Simulation summary

Within PBEsol, neutral Pt on the Ag site (site 3 of 7) in intermetallic Pt5Ag7 (space group Pm) (36-atom cell) is found to have a N(E) within ~0.4 eV of E_F of 0.544 states/eV per atom. Substitutional I in elemental selenium (space group Pm-3m) (1 in 32) was studied in mTASK, where its N(E) within ~0.4 eV of E_F equals 0.466 states/eV per atom.